Simulation summary

In4Se3S (space group Pm, #6); r2SCAN+D3(BJ); density 5.226 g cm⁻³; mean nearest-neighbor separation 2.600 Å; lattice parameter along the a axis 6.910 Å; lattice parameter b 3.992 Å; c 8.697 Å; conventional unit-cell parameter β 105.3 °
AlSc3GeO8 (space group Cm, #8); MACE-MPA-0+D3(BJ) (machine-learned potential); formation energy from the elements -3.11 eV per atom
Mo4W2TaTi (space group R-3m, #166); PBEsol (remark: without LO-TO splitting); top zone-centre optical mode 289 cm^-1
AlCuTe2 (space group Pm, #6), at 0.5 GPa; rVV10; lowest Γ-point phonon frequency excluding acoustic modes (imaginary reported as negative) 29.12 cm^-1